Computed values

In the lab, TiN (Fm-3m) shows a work function of 4.6 eV. The (153) surface of TiN (Fm-3m) (unreconstructed, vicinal to Ti-ended (111), lowest-energy edge termination in PBEsol at midway chemical potentials, whose least coordinated atom is Ti with 3 neighbours, with 1 more N atom per period than the crystal and its terraces would have) was studied in r²SCAN+rVV10 on rescaled PBEsol geometries (remark: not checked against measurements; run without spin, though a magnetic state lies lower), where its WF equals 3.40 eV.
Experiment gives CoSi (P213) a work function of 4.87 eV (polycrystal). Within r2SCAN meta-GGA, the (100) face of CoSi (P213) (B20 structure, 17.5 Å slab, relaxed in the 1×1 cell, cut between atomic planes 1.28 Å apart, with Co and Si outermost on both sides) (remark: r2SCAN probably overstates the clean faces' magnetism) is found to have a WF of 4.51 eV.
As measured, Zr (α, P63/mmc) has a work function of 4.05 eV. The (10-11) face of Zr (P63/mmc) (17.3 Å slab, relaxed in the 1×1 cell, cut between atomic planes 2.06 Å apart) was studied in r2SCAN meta-GGA (remark: r2SCAN probably overstates the clean faces' magnetism), where its WF equals 3.96 eV.
Within r2SCAN meta-GGA, (100) cleavage through a layer of interstitial He in Mo (Im-3m) (2.52 He per nm² or 1 per 4 primitive cells of the plane, neutral cell, cut between atomic planes 1.58 Å apart, with He on the relaxed surface after cleaving) (remark: r2SCAN probably overstates the clean faces' magnetism) is found to have a WF (of the face with He) of 3.97 eV.
The (12 5 5)-oriented surface of W (Im-3m) (unreconstructed, vicinal to (211)) was studied in GGA-PBEsol (remark: not checked against measurements), where its WF equals 4.30 eV.